DFT results

Formula	Case	Theory	Alloy formation energy referenced to the corresponding HfSn2SSe5 and HfSn2STe5 sheets [meV per atom]
HfSn2STe4Se	sheet	PET-OMat-S (machine-learned potential)	13.26